DFT results

| compound | symmetry | method | remark | result |
|---|---|---|---|---|
| cubic Al$_4$AsP$_3$ | P$\bar{4}$3m | rSCAN | doubtful: it includes the strain energy of another functional's geometry | formation enthalpy -0.7 eV atom⁻¹ |
| beta-Ge$_3$N$_4$ | - | PBE0@PBE | - | calculated minimum direct band gap 3.881 eV |